{"formula": "the aqueous cleavage of the Si-H bond of Si(SiH3)3-H (a cluster model of silicon) by HF", "case": "4 further explicit waters, etchant at 1 mol/L, an alternative to the lowest path found, direct path with no adduct", "xc": "DLPNO-CCSD(T)/CBS//B3LYP-D4 plus ωB97M-V/SMD solvation", "remark": "this method missed its lab check", "Gibbs energy barrier at 25 °C (largest rise from the reactants or any minimum reached first) [kJ/mol]": 116.4}